Calculated properties

| crystal | method | remark | result |
|---|---|---|---|
| β-Al₀.₂₅In₀.₂₅Ga₁.₅O₃/β-Ga₁.₂₅Al₀.₇₅O₃ on β-Ga₂O₃(2̄01) | a dielectric-dependent hybrid + SOC | this method failed a lab check: barrier for holes | hole barrier from the first layer into the second 0.223 eV |
| AgSb₀.₂₅Ta₀.₇₅O₃/KNbO₃ on SrTiO₃(001) | a dielectric-dependent hybrid + SOC | - | hole barrier from the first layer into the second 0.436 eV; calculated first layer's gap 3.49 eV; calculated second layer's gap 2.98 eV |
| Ge/Zn₀.₅Mg₀.₅S₀.₁₈₇₅Se₀.₈₁₂₅ on GaAs(110) | HSE06 + SOC | - | hole barrier from the first layer into the second 1.99 eV; calculated first layer's gap 0.711 eV; calculated second layer's gap 2.99 eV |
| Na0.5K0.5TaO3/Pb0.5Ba0.5TiO3 on Pb0.5Ba0.5TiO3(001) | a dielectric-dependent hybrid + SOC | - | hole barrier from the first layer into the second -1.04 eV; calculated first layer's gap 3.91 eV; calculated second layer's gap 2.55 eV |
| Sr₀.₅Ba₀.₅TiO₃/LaScO₃ on LaScO₃(001) | a dielectric-dependent hybrid + SOC | - | hole barrier from the first layer into the second 0.449 eV; calculated first layer's gap 3.13 eV; calculated second layer's gap 6.17 eV |
| BaGeO₃/KNbO₃ on KNbO₃(001) | a dielectric-dependent hybrid + SOC | - | hole barrier from the first layer into the second 0.147 eV; calculated first layer's gap 1.70 eV; calculated second layer's gap 2.89 eV |
| Zn0.75Cd0.25O/Mg0.3125Cd0.25Zn0.4375O on Zn0.75Cd0.25O(0001) | HSE06 + SOC | this method failed a lab check: barrier for holes | hole barrier from the first layer into the second 0.222 eV |
| PbSn₀.₅Zr₀.₅O₃/YScO₃ on KTaO₃(001) | a dielectric-dependent hybrid + SOC | - | hole barrier from the first layer into the second 0.511 eV; calculated first layer's gap 3.10 eV; calculated second layer's gap 6.53 eV |
| K0.5Ag0.5NbO3/BaTiO3 on BiScO3(001) | a dielectric-dependent hybrid + SOC | - | hole barrier from the first layer into the second 0.0922 eV; calculated first layer's gap 2.71 eV; calculated second layer's gap 3.14 eV |
| Al0.625Ga0.375N/In0.0625Al0.6875Ga0.25N on GaN(10−10) | HSE06 + SOC | this method failed a lab check: barrier for holes | hole barrier from the first layer into the second -0.0831 eV |
| La₀.₅Y₀.₅Al₀.₂₅Sc₀.₇₅O₃/Sr₀.₅Ba₀.₅TiO₃ on Sr₀.₅Pb₀.₅TiO₃(001) | a dielectric-dependent hybrid + SOC | - | hole barrier from the first layer into the second -0.292 eV; calculated first layer's gap 6.43 eV; calculated second layer's gap 3.29 eV |
| Al₀.₈₇₅In₀.₁₂₅N/Ga₀.₁₂₅Al₀.₈₇₅N on AlN(0001) | HSE06 + SOC | this method failed a lab check: barrier for holes | hole barrier from the first layer into the second 0.256 eV |
| In₀.₇₅Al₀.₂₅As₀.₃₁₂₅P₀.₁₂₅Sb₀.₅₆₂₅/Hg₀.₃₁₂₅Mg₀.₆₈₇₅S₀.₀₆₂₅Se₀.₁₂₅Te₀.₈₁₂₅ on MgSe₀.₁₈₇₅Te₀.₈₁₂₅(110) | HSE06 + SOC | - | hole barrier from the first layer into the second 0.845 eV; calculated first layer's gap 0.211 eV; calculated second layer's gap 1.55 eV |
| β-Ga2O3/β-AlGaO3 on β-AlGaO3(010) | a dielectric-dependent hybrid + SOC | this method failed a lab check: barrier for holes | hole barrier from the first layer into the second 0.0182 eV |
| Ga₀.₃₇₅Al₀.₆₂₅N/Ga₀.₆₂₅Al₀.₃₇₅N on GaN(0001) | HSE06 + SOC | this method failed a lab check: barrier for holes | hole barrier from the first layer into the second -0.105 eV |
| β-Ga₁.₇₅Al₀.₂₅O₃/β-Al₀.₇₅In₀.₅Ga₀.₇₅O₃ on β-Ga₂O₃(001) | a dielectric-dependent hybrid + SOC | this method failed a lab check: barrier for holes | hole barrier from the first layer into the second -0.116 eV |
| β-Al₀.₅In₀.₂₅Ga₁.₂₅O₃/β-Ga₂O₃ on β-Ga₂O₃(2̄01) | a dielectric-dependent hybrid + SOC | this method failed a lab check: barrier for holes | hole barrier from the first layer into the second 0.148 eV |
| GaAs/In₀.₂₅Al₀.₅Ga₀.₂₅As₀.₀₆₂₅P₀.₉₃₇₅ on GaAs(001) | HSE06 + SOC | - | hole barrier from the first layer into the second 0.665 eV; calculated first layer's gap 1.30 eV |
| Al0.1875Ga0.8125N/Al0.625Ga0.375N on Al0.1875Ga0.8125N(0001) | HSE06 + SOC | this method failed a lab check: barrier for holes | hole barrier from the first layer into the second 0.263 eV |
| SrSn0.25Ti0.75O3/Sr0.5Pb0.5Sn0.25Ti0.75O3 on KTaO3(001) | a dielectric-dependent hybrid + SOC | - | hole barrier from the first layer into the second -0.721 eV; calculated first layer's gap 3.74 eV; calculated second layer's gap 2.86 eV |
| CaSnO3/Ca0.5Pb0.5SnO3 on BaTiO3(001) | a dielectric-dependent hybrid + SOC | - | hole barrier from the first layer into the second -1.50 eV; calculated first layer's gap 4.80 eV; calculated second layer's gap 3.38 eV |
| Zn₀.₇₅Mg₀.₂₅O/Zn₀.₉₃₇₅Mg₀.₀₆₂₅O on GaN(0001) | HSE06 + SOC | this method failed a lab check: barrier for holes | hole barrier from the first layer into the second -0.172 eV |
| Ga0.8125Al0.1875N/In0.125Al0.5Ga0.375N on Ga0.8125Al0.1875N(101̄0) | HSE06 + SOC | this method failed a lab check: barrier for holes | hole barrier from the first layer into the second 0.00472 eV |
| ZnO/Mg₀.₁₂₅Cd₀.₁₂₅Zn₀.₇₅O on ZnO(0001) | HSE06 + SOC | this method failed a lab check: barrier for holes | hole barrier from the first layer into the second 0.0822 eV |